Computed values

Q: What does scalar-relativistic r²SCAN give for a pair of neutral Li and Sr atoms in vacuum (unrestricted formalism, lowest electronic state obtained)?
A: The net number of unpaired electrons at 0.35 Å is 3, the net number of unpaired electrons at 0.4 Å is 3, the net number of unpaired electrons at 0.45 Å is 3, the net number of unpaired electrons at 0.5 Å is 3, the net number of unpaired electrons at 0.6 Å is 3 and the net number of unpaired electrons at 0.7 Å is 3.